hafnium aluminum silicide (Hf4Al11Si) [#47], (001) facet, top layer Al, then Hf and, on the other side, top layer 2 Al, then HfAl by DFT-r2SCAN → γ_avg 1.65 J/m^2, directionally averaged mean tensile surface stress f 0.5 N/m
hexagonal WSi2 [P6222], (10-10) surface, ending in half a plane of Si over W and, on the other side, ending in half a plane of Si over Si by DFT-r2SCAN → γ_avg 2.24 J/m^2, directionally averaged mean tensile surface stress f 3.2 N/m
intermetallic Au2TiAl [#225], (111) facet, top layer Al, then Au and, on the other side, top layer Au, then Ti by DFT-r2SCAN → γ_avg 1.29 J/m^2, directionally averaged mean tensile surface stress f 2.7 N/m
La5V3O7Se6 [#59], (010) facet, top layer LaO (out of LaOSe), then O and, on the other side, top layer Se (out of LaOSe), then La by DFT-r2SCAN → γ_avg 0.90 J/m^2, directionally averaged mean tensile surface stress f 0.0 N/m
intermetallic Sc4Mg3Ga [#123], (101) facet, top layer Mg, then Sc and Mg and, on the other side, top layer Sc, then Mg by DFT-r2SCAN → γ_avg 1.26 J/m^2, directionally averaged mean tensile surface stress f 1.3 N/m
Ti2Ge [P-62m], (0001) surface, ending in Ti3Ge2 over Ti3Ge and, on the other side, ending in Ti3Ge over Ti3Ge2 by DFT-r2SCAN → γ_avg 2.04 J/m^2, directionally averaged mean tensile surface stress f 1.5 N/m
zirconium nitride (Zr4N) [#64], (001) facet, top layer Zr, then 2 Zr and, on the other side, top layer N, then Zr by DFT-r2SCAN → γ_avg 2.05 J/m^2, directionally averaged mean tensile surface stress f 0.9 N/m
C12H24MgO2 [#2], (001) facet, top layer H2C, then 3 H and, on the other side, top layer H, then H, H2C, 3 H, C, H, H2C, H, C, H2C, C, O, MgO, HC, H2C2 and 2 H by r²SCAN+rVV10 → γ_avg 0.21 J/m^2, directionally averaged mean tensile surface stress f 0.0 N/m
intermetallic Mg2Pt [#140], (110) facet, top layer Mg, then 2 Pt and, on the other side, top layer 2 Mg, then Mg by DFT-r2SCAN → γ_avg 1.12 J/m^2, directionally averaged mean tensile surface stress f 0.5 N/m
ordered Zr0.5Ti0.5N [#123], (001) facet, top layer TiN, then ZrN and, on the other side, top layer ZrN, then TiN by DFT-r2SCAN → γ_avg 1.56 J/m^2, directionally averaged mean tensile surface stress f 3.8 N/m
manganese aluminum carbide (Mn3AlC) [#221], (111) facet, top layer Mn3Al, then C and, on the other side, top layer C, then Mn3Al by DFT-r2SCAN → γ_avg 2.13 J/m^2, directionally averaged mean tensile surface stress f 1.2 N/m
strontium zinc rhodium oxide (Sr3ZnRhO6) [#167], (10-11) facet, top layer Sr, then O and, on the other side, top layer O, then SrZn by DFT-r2SCAN → γ_avg 1.19 J/m^2, directionally averaged mean tensile surface stress f 0.5 N/m
ordered CuIn0.5Al0.5S2 [#82], (110) facet, top layer CuInS2, then S and, on the other side, top layer S, then CuAl by DFT-r2SCAN → γ_avg 0.58 J/m^2, directionally averaged mean tensile surface stress f 0.2 N/m
Cu2ZnGeTe2S2 [#42], (111) facet, top layer a half-occupied layer of Zn, then S and, on the other side, top layer a half-occupied layer of Zn, then Te by DFT-r2SCAN → γ_avg 0.35 J/m^2, directionally averaged mean tensile surface stress f 0.2 N/m
intermetallic Nb7Ni6 [#166], (0001) facet, top layer Nb, then Nb and Nb and, on the other side, top layer 3 Ni, then Nb by DFT-r2SCAN → γ_avg 2.40 J/m^2, directionally averaged mean tensile surface stress f 1.2 N/m
intermetallic YCoIn5 [#123], (001) facet, top layer 2 In, then Co and, on the other side, top layer YIn, then 2 In by DFT-r2SCAN → γ_avg 0.90 J/m^2, directionally averaged mean tensile surface stress f 1.7 N/m
YCuAgIn [F-43m], (100) surface, ending in half a plane of CuAg over YIn by DFT-r2SCAN → γ_avg 1.29 J/m^2, directionally averaged mean tensile surface stress f 1.1 N/m
AgInTeSe [#160], (10-11) facet, top layer a half-occupied layer of Te, then Ag and, on the other side, top layer a half-occupied layer of Te, then In by r²SCAN+rVV10 → γ_avg 0.44 J/m^2, directionally averaged mean tensile surface stress f 0.9 N/m
magnesium boride (Mg2B) [#160], (01-12) facet, top layer 2 Mg, then Mg and, on the other side, top layer B, then Mg by DFT-r2SCAN → γ_avg 1.14 J/m^2, directionally averaged mean tensile surface stress f 0.9 N/m
scandium zirconium nitride (ScZr2N3) [#164], (10-11) facet, top layer N, then Zr, N and Sc and, on the other side, top layer Zr, then N and Sc by DFT-r2SCAN → γ_avg 2.11 J/m^2, directionally averaged mean tensile surface stress f 1.4 N/m
ytterbium cobalt carbide (YbCoC2) [#38], (011) facet, top layer Yb, then C and, on the other side, top layer Co, then C by DFT-r2SCAN → γ_avg 2.01 J/m^2, directionally averaged mean tensile surface stress f 0.4 N/m
TbNi2B2C [I4/mmm], (101) surface, ending in Tb over Ni and, on the other side, ending in Ni over B by DFT-r2SCAN → γ_avg 2.35 J/m^2, directionally averaged mean tensile surface stress f 0.9 N/m
intermetallic ZnSnBi2 [#122], (101) facet, top layer a half-occupied layer of Zn, then Bi by r²SCAN+rVV10 → γ_avg 0.56 J/m^2, directionally averaged mean tensile surface stress f 0.6 N/m
L10 MnIr, (001) facet, top layer Mn, then Ir and, on the other side, top layer Ir, then Mn by DFT-r2SCAN → γ_avg 2.76 J/m^2, directionally averaged mean tensile surface stress f 0.9 N/m